Simulation summary

## BaCuO2 (No. 63), (001) surface plane, 6.0 Å slab
DFT (r2SCAN) results
mean nearest-neighbour distance: 2.062 angstrom
film thickness measured between the outermost atomic centers: 4.005 angstrom
shortest interatomic distance: 1.848 angstrom

## InGaSSe (R3m), sheet, 2 layers
r2SCAN+D3(BJ) results
mean nearest-neighbour distance: 2.493 angstrom
geometric thickness (center to center of the outermost atoms): 13.20 angstrom
mean layer spacing: 8.306 angstrom

## Li2MnCoAs2 (No. 115), (001) surface plane, 6.2 Å slab
DFT (PBE) results
remark: doubtful
mean nearest-neighbour distance: 2.527 angstrom
film thickness measured between the outermost atomic centers: 3.981 angstrom
shortest interatomic distance: 2.417 angstrom

## IrPt (No. 59), (010) surface plane, 5.8 Å slab
DFT (PBEsol) results
mean nearest-neighbour distance: 2.660 angstrom
film thickness measured between the outermost atomic centers: 3.822 angstrom
shortest interatomic distance: 2.630 angstrom

## ordered AlP0.5As0.5 (No. 8), (010) surface plane, 6.0 Å slab
DFT (PBE) results
mean nearest-neighbour distance: 2.389 angstrom
film thickness measured between the outermost atomic centers: 4.500 angstrom
shortest interatomic distance: 2.338 angstrom

## ZnSnI6, atomically thin sheet
DFT (PBEsol) results
mean nearest-neighbour distance: 2.818 angstrom
geometric thickness (center to center of the outermost atoms): 3.313 angstrom
lattice parameter a: 7.076 angstrom
average distance d_avg from I to the 2 nearest atoms: 2.841 angstrom

## Sc2In2AlN5 (Imm2), (010) surface, 4.6 Å film
DFT (PBE) results
mean nearest-neighbour distance: 2.162 angstrom
film thickness measured between the outermost atomic centers: 2.615 angstrom
shortest interatomic distance: 2.009 angstrom

## Ti3CN2 (No. 71), (001) surface plane, 4.5 Å slab
DFT (PBEsol) results
mean nearest-neighbour distance: 2.065 angstrom
film thickness measured between the outermost atomic centers: 2.943 angstrom
shortest interatomic distance: 2.032 angstrom

## MnNi2Si, (110) thin film, approx. thickness 8 Å, V instead of the outermost Mn
DFT (PBE) results
mean nearest-neighbour distance: 2.424 angstrom
geometric thickness (center to center of the outermost atoms): 6.224 angstrom
first-neighbor distance from a substitutional site to the film's host atoms: 2.464 angstrom

## LiI (Fm-3m), (110) surface, 12.8 Å film
DFT (PBE) results
mean nearest-neighbour distance: 2.807 angstrom
film thickness measured between the outermost atomic centers: 10.98 angstrom
shortest interatomic distance: 2.740 angstrom

## TiSnS4, (110) thin film, thickness: approx. 8 Å, indexing: ordered cell, substitution: Se for outermost S
DFT (PBEsol) results
mean nearest-neighbour distance: 2.403 angstrom
geometric thickness (center to center of the outermost atoms): 5.957 angstrom
first-neighbor distance from a substitutional site to the film's host atoms: 2.485 angstrom

## HfTa2O6 (No. 139), (100) surface plane, 7.1 Å slab
DFT (PBEsol) results
mean nearest-neighbour distance: 2.013 angstrom
film thickness measured between the outermost atomic centers: 5.835 angstrom
shortest interatomic distance: 1.978 angstrom

## ordered Mg0.5Cd0.5O (No. 123), (110) surface plane, 6.9 Å slab
DFT (PBE) results
mean nearest-neighbour distance: 2.187 angstrom
film thickness measured between the outermost atomic centers: 4.784 angstrom
shortest interatomic distance: 2.083 angstrom

## HfWN2 (No. 187), (11-20) surface plane, 5.5 Å slab
DFT (PBE) results
mean nearest-neighbour distance: 2.120 angstrom
film thickness measured between the outermost atomic centers: 4.437 angstrom
shortest interatomic distance: 2.033 angstrom

## WMoIn2As2 (No. 12), (100) surface plane, 18.7 Å slab
DFT (PBEsol) results
mean nearest-neighbour distance: 2.651 angstrom
film thickness measured between the outermost atomic centers: 20.34 angstrom
shortest interatomic distance: 2.545 angstrom

## Zr2CSn MAX phase, (11-20) surface plane, 8.4 Å slab
DFT (PBEsol) results
mean nearest-neighbour distance: 2.410 angstrom
film thickness measured between the outermost atomic centers: 6.680 angstrom
shortest interatomic distance: 2.168 angstrom

## orthorhombic PtSi (No. 62), (001) surface plane, 11.9 Å slab
DFT (PBEsol) results
mean nearest-neighbour distance: 2.405 angstrom
film thickness measured between the outermost atomic centers: 10.80 angstrom
shortest interatomic distance: 2.368 angstrom

## beta-WP2, (010) surface plane, 16.7 Å slab
DFT (PBEsol) results
mean nearest-neighbour distance: 2.275 angstrom
film thickness measured between the outermost atomic centers: 15.74 angstrom
shortest interatomic distance: 2.150 angstrom

## fluorite-type PtAl2, (110) surface plane, 8.4 Å slab
DFT (PBE) results
mean nearest-neighbour distance: 2.520 angstrom
film thickness measured between the outermost atomic centers: 6.126 angstrom
shortest interatomic distance: 2.518 angstrom

## Au3Bi (No. 59), (100) surface plane, 9.1 Å slab
DFT (PBEsol) results
mean nearest-neighbour distance: 2.808 angstrom
film thickness measured between the outermost atomic centers: 6.781 angstrom
shortest interatomic distance: 2.742 angstrom

## BPC2 (P2221), (110) surface, 14.3 Å film
DFT (PBEsol) results
mean nearest-neighbour distance: 1.656 angstrom
film thickness measured between the outermost atomic centers: 13.48 angstrom
shortest interatomic distance: 1.482 angstrom

## CoNi2Si6 (No. 71), (100) surface plane, 5.7 Å slab
DFT (PBE) results
mean nearest-neighbour distance: 2.317 angstrom
film thickness measured between the outermost atomic centers: 3.884 angstrom
shortest interatomic distance: 2.283 angstrom

## RuCo5 (P2/m), (001) surface, 18.6 Å film
DFT (PBE) results
mean nearest-neighbour distance: 2.485 angstrom
film thickness measured between the outermost atomic centers: 16.57 angstrom
shortest interatomic distance: 2.461 angstrom

## Pd2Ni3, (100) film, about 7 Å thick ({211} on the underlying cubic axes), with Pt for the outermost Pd
DFT (PBEsol) results
mean nearest-neighbour distance: 2.487 angstrom
geometric thickness (center to center of the outermost atoms): 6.331 angstrom
first-neighbor distance from a substitutional site to the film's host atoms: 2.501 angstrom

## InSn (P63/mmc), (10-10) surface, 15.9 Å film
DFT (PBE) results
mean nearest-neighbour distance: 3.077 angstrom
film thickness measured between the outermost atomic centers: 13.90 angstrom
shortest interatomic distance: 3.037 angstrom

## ZrSeTe (No. 156), atomically thin sheet, 1-layer
PBE+D3(BJ) results
mean nearest-neighbour distance: 2.750 angstrom
geometric thickness (center to center of the outermost atoms): 3.411 angstrom
lattice parameter a: 3.817 angstrom

## LiFeAs (P4/nmm), (100) surface, 3.8 Å film
DFT (PBE) results
mean nearest-neighbour distance: 2.428 angstrom
film thickness measured between the outermost atomic centers: 2.209 angstrom
shortest interatomic distance: 2.356 angstrom

## TiTaGeSi3 (C2), (100) surface, 8.5 Å film
DFT (PBE) results
mean nearest-neighbour distance: 2.545 angstrom
film thickness measured between the outermost atomic centers: 6.688 angstrom
shortest interatomic distance: 2.455 angstrom

## SrB6 (No. 221), (110) surface plane, 11.9 Å slab
DFT (r2SCAN) results
mean nearest-neighbour distance: 1.875 angstrom
film thickness measured between the outermost atomic centers: 10.58 angstrom
shortest interatomic distance: 1.609 angstrom

## CaBe2As2 (P-3m1), (11-20) surface, 9.5 Å film
DFT-LDA results
mean nearest-neighbour distance: 2.351 angstrom
film thickness measured between the outermost atomic centers: 7.808 angstrom
shortest interatomic distance: 2.163 angstrom

## Na2SeO (No. 123), (110) surface plane, 6.2 Å slab
DFT (PBE) results
mean nearest-neighbour distance: 2.521 angstrom
film thickness measured between the outermost atomic centers: 4.333 angstrom
shortest interatomic distance: 2.420 angstrom

## TiMoSi4 (F222), (110) surface, 8.2 Å film
DFT (PBE) results
mean nearest-neighbour distance: 2.489 angstrom
film thickness measured between the outermost atomic centers: 7.332 angstrom
shortest interatomic distance: 2.425 angstrom